With rVV10, we obtain for alpha-GeSe a highest phonon frequency at q = 0 for the cell used in the calculation of 209.2 cm-1.

Calculations on Fr6H2BrCl3 [Cm] (+3% biaxial strain in the (100) plane, other dimensions held) with GGA-PBEsol yield a strain energy of 5.172 meV atom⁻¹ and an average in-plane stress (tensile positive) of 0.639 GPa.